{"compound": "Tl2TeCl6", "space_group": "Fm-3m", "system": "holes", "method": "HSE06 + spin-orbit coupling", "Seebeck coefficient at 300 K (doping 1e+18 per cm³) [μV/K]": 735, "Seebeck coefficient at 300 K (doping 1e+19 per cm³) [μV/K]": 536, "Seebeck coefficient at 300 K (doping 1e+20 per cm³) [μV/K]": 337, "Seebeck coefficient at 300 K (doping 1e+21 per cm³) [μV/K]": 135}
{"compound": "Y4Ti3GeO14", "space_group": "R-3m", "method": "r2SCAN meta-GGA", "rms displacement along one axis at 298 K (Y) [Å]": 0.095, "rms displacement along one axis at 298 K (Ti) [Å]": 0.077, "rms displacement along one axis at 298 K (Ge) [Å]": 0.055, "rms displacement along one axis at 298 K (O) [Å]": 0.073}
{"compound": "In3SbS6", "space_group": "P2_1/m, no. 11", "method": "r2SCAN and r2SCAN+rVV10", "remark": "has imaginary modes", "electronic permittivity": 8.41, "refractive index": 2.90, "birefringence": 0.473, "reflectance below the gap": 0.237, "electronic polarisability [Å³ per formula unit]": 39.0, "highest polar longitudinal frequency [cm-1]": 361}
{"compound": "ilmenite-type TiSnO3", "system": "p-type carriers", "method": "r2SCAN + spin-orbit coupling", "Seebeck coefficient at 900 K (doping 1e+18 per cm³) [μV/K]": 535, "Seebeck coefficient at 900 K (doping 1e+19 per cm³) [μV/K]": 343, "Seebeck coefficient at 900 K (doping 1e+20 per cm³) [μV/K]": 162}